Computed values

| Compound | Space group | Case | Method | Remark | Formation enthalpy [eV] |
|---|---|---|---|---|---|
| Y3ScIn4 | P4/mmm | neutral V(In) center (8-fold site), 32-atom supercell, referenced to the pure elements | GGA-PBEsol | - | 1.51 |
| MgCdZn3O5 | Cm | neutral O vacancy (site 4 of 5), 30-atom cell, from the pure elements | optB88-vdW | doubtful: it includes the strain energy of another functional's geometry | 3.86 |
| TaNi6In | P4/mmm | neutral V(Ni) center (next to 8 Ni and 4 Ta), 32-atom supercell, referenced to the pure elements | PET-OMat-S (machine-learned potential) | - | 2.08 |
| SrVZnF6 | P312 | neutral Cu(i) center, 27-atom supercell, referenced to the pure elements | r²SCAN | - | 3.18 |
| Sc4In3N7 | Immm | neutral V(Sc) center (site 1 of 2), 28-atom supercell, referenced to the pure elements | PET-OMat-S (machine-learned potential) | - | 8.74 |
| Ni6In2N | Fm-3m | neutral V(Ni) center, 36-atom supercell, referenced to the pure elements | HSE | doubtful: it includes the strain energy of another functional's geometry | 0.74 |
| BaRhBiO6 | P312 | neutral V(O) center, 27-atom supercell, referenced to the pure elements | HSE | doubtful: it includes the strain energy of another functional's geometry | 0.84 |
| Al3N2P | Cm | neutral V(P) center (site 2 of 2), 36-atom supercell, referenced to the pure elements | SevenNet-l3i5 (machine-learned potential) | - | 1.77 |
| Cr2Co | I4/mmm | neutral V(Co) center, supercell of 27 atoms, under cobalt-rich conditions | HSE | doubtful: it includes the strain energy of another functional's geometry | 2.18 |
| CaPt3P | Pm | neutral Ca vacancy, 30-atom cell, from the pure elements | PET-MAD-S 1.6 (machine-learned potential) | - | 4.06 |
| Mg3Pd4Al | I4/mmm | neutral Al vacancy, 32-atom cell, from the pure elements | r²SCAN | - | 2.62 |
| Ti4WIn3 | P4/mmm | neutral V(W) center, 32-atom supercell, referenced to the pure elements | HSE | doubtful: it includes the strain energy of another functional's geometry | 2.04 |
| In2Al2N3P | Pm | neutral N vacancy (site 1 of 3), under -2.4% of biaxial strain in the (001) plane (on the ordered crystal's own axes), 32-atom cell, from the pure elements | PBEsol+D3(BJ) | doubtful: it includes the strain energy of another functional's geometry | -0.98 |
| Ti2RuAl3 | P63/mmc | neutral H(i) center, 36-atom supercell, referenced to the pure elements | r2SCAN+SOC | - | -0.11 |
| In2AlN3 | P63mc | neutral V(N) center (next to 3 Al and 1 In), 48-atom supercell, referenced to the pure elements | r²SCAN | - | 3.83 |
| La2Y2O | P4/mmm | neutral Y(i) center, 30-atom supercell, referenced to the pure elements | r²SCAN | - | 3.78 |
| Mg5ZnO6 | P4/mmm | neutral Zn(Mg) center (site 1 of 3), 48-atom supercell, referenced to the pure elements | r2SCAN+D3(BJ) | - | 2.94 |
| In2Ga6AsSb7 | Cm | neutral Ga vacancy (site 5 of 6), 48-atom cell, from the pure elements | GGA-PBEsol | - | 2.27 |
| Ti6NbMoC4 | R3m | neutral V(Ti) center (site 2 of 2), 24-atom supercell, referenced to the pure elements | GGA-PBEsol | - | 4.40 |
| Pd5Sn7 | I4mm | neutral V(Pd) center (5-fold site), supercell of 36 atoms, under tin-rich conditions | MACE-MPA-0 (machine-learned potential) | - | 0.11 |
| IrCuIn4 | Fmmm | neutral V(In) center, 24-atom supercell, referenced to the pure elements | GGA-PBEsol | - | 1.08 |
| CaSb2S4 | P1 | neutral Ca(Sb) center (site 2 of 4), 28-atom supercell, referenced to the pure elements | vdW-DF2 | doubtful | -3.51 |
| In6AlSb7 | Imm2 | neutral V(In) center (site 3 of 3), 28-atom supercell, referenced to the pure elements | r²SCAN | - | 2.85 |
| YAl6 | P4/nbm | neutral O(i) center, supercell of 28 atoms, under aluminum-rich conditions | r²SCAN | - | -3.62 |